{"formula": "BaSrLuBiO₆", "sg": "Pc", "xc": "DD-r2SCANH with spin-orbit coupling", "calculated band gap [eV]": 4.23}
{"formula": "ordered Hf₀.₂₅Zr₀.₇₅O₂", "sg": "I4̄2m", "xc": "r²SCAN", "formation energy [eV/atom]": -3.73}
{"formula": "ZrNbO₄F", "sg": "Cc", "xc": "r²SCAN", "bulk modulus [GPa]": 97}
{"formula": "CsI₇", "sg": "Cmcm", "xc": "G0W0 with spin-orbit coupling", "calculated band gap [eV]": 1.91}